With r2SCAN meta-GGA, we obtain for W replacing Cd in chalcopyrite CdSiAs$_{2}$ (substituted fraction x = 1/8) a substitution energy of 3.50 eV.
With HSE06 hybrid DFT, we obtain for a neutral Br vacancy in Mo$_{3}$S$_{3}$Br (space group R-3) (simulation box of 28 atoms) a density of states within about 0.4 eV of the Fermi level of 0.411 states/eV per atom.
Calculations on a neutral In-on-Mn antisite defect (site 1 of 2) in ordered In$_{0.5}$Ga$_{0.5}$MnO$_{3}$ (space group R3) (simulation box of 40 atoms) with HSE06 hybrid DFT (remark: doubtful) yield a calculated widest gap near the Fermi level of 0.575 eV.
Calculations on the (110) surface of CaY4Rh5 (space group P4/mmm) (7.2 Å film) with PET-OMat-S (machine-learned potential) yield a surface energy of 1.18 J/m².
With HSE06 hybrid DFT, we obtain for a (11-20) slab of HgCaI2 (space group R-3m, No. 166) (11.0 Å film) an electron affinity of 2.12 eV.
Calculations on LaAgCu (space group C2/m) with PET-OMAD-S (machine-learned potential) yield a lowest optical phonon at the zone centre (negative if imaginary) of 81.95 cm⁻¹.
Calculations on a neutral Sn self-interstitial in Ag$_{4}$GaSn (space group C2/m) (relative to the pure elements, supercell of 24 atoms) with BEEF-vdW (remark: doubtful: it includes the strain energy of another functional's geometry) yield a defect formation energy of 2.14 eV.
With GGA-PBEsol, we obtain for the (100) Ruddlesden-Popper Ba$_{2}$ZrO$_{4}$ surface (10.4 Å thick film) a surface energy of 0.91 J/m².